At the r2SCAN meta-GGA level, La3YIr8 (No. 160) shows an orbital-resolved DOS at EF for La 5d (eV⁻¹ per La atom) of 0.22, an orbital-resolved DOS at EF for La 4f (eV⁻¹ per La atom) of 0.025, an orbital-resolved DOS at EF for Y 4d (eV⁻¹ per Y atom) of 0.15 and an orbital-resolved DOS at EF for Ir 5d (eV⁻¹ per Ir atom) of 0.36.
At the r2SCAN+U level, Ba3Fe3O8 (No. 38) shows an orbital-resolved DOS at EF for Ba 5d (eV⁻¹ per Ba atom) of 0.008, an orbital-resolved DOS at EF for Fe 3d (eV⁻¹ per Fe atom) of 0.063 and an orbital-resolved DOS at EF for O 2p (eV⁻¹ per O atom) of 0.071.
At the r2SCAN meta-GGA level, Sc3Ni4Ge2Si2 (Immm) shows an orbital-resolved DOS at EF for Sc 3d (eV⁻¹ per Sc atom) of 0.52, an orbital-resolved DOS at EF for Ni 3d (eV⁻¹ per Ni atom) of 0.40, an orbital-resolved DOS at EF for Ge 4s (eV⁻¹ per Ge atom) of 0.012, an orbital-resolved DOS at EF for Ge 4p (eV⁻¹ per Ge atom) of 0.25 and an orbital-resolved DOS at EF for Si 3p (eV⁻¹ per Si atom) of 0.28.
According to r2SCAN meta-GGA, WPd5Pt6 (No. 71) has an orbital-resolved DOS at EF for W 5d (eV⁻¹ per W atom) of 0.70, an orbital-resolved DOS at EF for Pd 4d (eV⁻¹ per Pd atom) of 1.01 and an orbital-resolved DOS at EF for Pt 5d (eV⁻¹ per Pt atom) of 0.98.